PBE+D3(BJ) predicts that a neutral In vacancy (site 1 of 3) in In3AlPAs3 (space group P3m1, #156) (supercell size: 32 atoms) has a largest local magnetic moment (spin contribution) of 0.603 μB.

mBJ gives neutral interstitial H in Mg3ZnO4 (space group Pm-3m, #221) (supercell size: 32 atoms) a largest local magnetic moment (spin contribution) of 0.264 μB.

DFT (PBE) gives Eu2Cl3F (space group Pn-3m, #224) a largest local magnetic moment (spin contribution) of 6.830 μB.

DFT (PBEsol) gives a neutral Ge vacancy (site 1 of 2) in Ge2SiN4 (space group Cc, #9) (supercell size: 28 atoms) (remark: doubtful) a largest local magnetic moment (spin contribution) of 0.492 μB.

HSE06 hybrid DFT predicts that Bi2ScFeO6 (space group R3, #146) has a largest local magnetic moment (spin contribution) of 4.195 μB.

DFT (PBE) predicts that Ir substituting for Ru in Ba2LaRuO6 (space group R-3) (25% Ir) has a largest local magnetic moment (spin contribution) of 1.864 μB.

DFT (PBEsol) gives a neutral Ge vacancy in Ge3Si3N8 (space group P-6) (28-atom cell) (remark: doubtful) a largest local magnetic moment (spin contribution) of 0.603 μB.

DFT (PBEsol) gives Fe3Ni20B6 (space group Fm-3m) a largest local magnetic moment (spin contribution) of 3.211 μB.